Computed values

wadsleyite (magnesium orthosilicate) in Imma, neutral vacancy on the Mg sublattice (site 2 of 3), periodic cell with 28 atoms
functional: DFT-PBE
total spin magnetic moment of the cell: 2 μB
maximum local spin moment: 0.673 μB

Sc3Y2N5 in R-3m, neutral vacancy on the Sc sublattice (site 2 of 2), periodic cell with 30 atoms
functional: DFT-PBEsol
remark: doubtful: the moment doesn't fit the electron count, so bands are partly filled on this k-mesh
total spin magnetic moment of the cell: 1.59 μB
maximum local spin moment: 0.141 μB

GeSi2N4 in Cc, neutral vacancy on the Ge sublattice, periodic cell with 28 atoms
functional: DFT-PBE
total spin magnetic moment of the cell: 4 μB

Al5In3P8 in Cm, Hg incorporated on the Al sublattice (site 4 of 5), 1 of 10 replaced
functional: DFT-PBEsol
remark: doubtful
total spin magnetic moment of the cell: 0.332 μB
maximum local spin moment: 0.077 μB

Al2NP in R3m, Ge incorporated on the P sublattice, doped with 25% germanium
functional: DFT-HSE06
remark: doubtful
total spin magnetic moment of the cell: 0.481 μB
maximum local spin moment: 0.140 μB

pyrite-type OsS2 in Pa-3, Ta substituting for Os, 25% Ta
functional: PBE+rVV10L
remark: doubtful
total spin magnetic moment of the cell: 0.000 μB
maximum local spin moment: 0.000 μB

BiMg2Sb3O12 in Cmm2, neutral vacancy on the Mg sublattice (site 1 of 2), periodic cell with 36 atoms
functional: r2SCAN+D3(BJ)-ATM
remark: doubtful: the moment doesn't fit the electron count, so bands are partly filled on this k-mesh
total spin magnetic moment of the cell: 1.897 μB
maximum local spin moment: 0.462 μB

HfSSe in P-3m1, neutral vacancy on the Se sublattice, periodic cell with 24 atoms
functional: DFT-PBE
remark: doubtful: the moment doesn't fit the electron count, so bands are partly filled on this k-mesh
total spin magnetic moment of the cell: 1.512 μB
maximum local spin moment: 0.494 μB

fluorite cerium(IV) oxide, Cl incorporated on the O sublattice, 1 of 16 replaced
functional: DFT-PBE
total spin magnetic moment of the cell: 1 μB
maximum local spin moment: 0.149 μB

W2Nb2S5Se3 in P3m1, vanadium incorporated on the W sublattice (next to 3 S and 3 Se), doped with 25% vanadium
functional: DFT-HSE06
total spin magnetic moment of the cell: 2.914 μB
maximum local spin moment: 1.102 μB

TiSi2C3 in I-4m2, neutral vacancy on the Ti sublattice, periodic cell with 54 atoms
functional: DFT-PBE
remark: doubtful: the moment doesn't fit the electron count, so bands are partly filled on this k-mesh
total spin magnetic moment of the cell: 0.960 μB
maximum local spin moment: 0.099 μB

NbLi4KO5 in P-1, neutral Li-on-Nb antisite defect, periodic cell with 44 atoms
functional: DFT-r2SCAN
total spin magnetic moment of the cell: 4 μB
maximum local spin moment: 0.743 μB

manganese monosulfide (MnS) in R-3m, neutral vacancy on the Mn sublattice, periodic cell with 28 atoms
functional: DFT-PBEsol
remark: doubtful: the moment doesn't fit the electron count, so bands are partly filled on this k-mesh
total spin magnetic moment of the cell: 4.17 μB
maximum local spin moment: 4.016 μB

chalcopyrite AGS in I-42d, neutral vacancy on the Ag sublattice, periodic cell with 32 atoms
functional: RPBE
remark: doubtful
total spin magnetic moment of the cell: 0.012 μB
maximum local spin moment: 0.001 μB

ScInAlN3 in P3m1, neutral N vacancy (next to 3 Al and 3 Sc), 24-atom cell
functional: DFT-PBEsol
remark: doubtful
total spin magnetic moment of the cell: 0.291 μB
maximum local spin moment: 0.047 μB

HfTiO4 in I-4m2, neutral Hf vacancy, 30-atom cell
functional: DFT-PBEsol
total spin magnetic moment of the cell: 4 μB
maximum local spin moment: 0.818 μB